First-principles data

[r²SCAN] NaAmPO4 (P3m1): mh (∥ ab) = 33 m0
[r2SCAN+rVV10] Zr3PoCl7 (P1): hole effective mass at 15° from the normal to the ac plane = 37 m0